Q: What does HSE06+D3(BJ) give for a complex of one sulfur vacancy and 2 fluorine atoms near the interface of amorphous Al₂O₃ on single-layer MoS₂ (1.5 Å from interface 1 in monolayer MoS₂) (remark: one site in one model; includes a wider rearrangement of the stack; its depth differs with its charge; not checked against measurements)?
A: The binding energy (positive if bound) relative to 2 separate atoms of interstitial F 1.8 Å into the amorphous Al2O3 (Fermi level at the VBM of monolayer MoS2) is 2.37 eV and the binding energy (positive if bound) relative to 2 separate atoms of interstitial F 1.8 Å into the amorphous Al2O3 (Fermi level at mid-gap of monolayer MoS2) is 1.28 eV.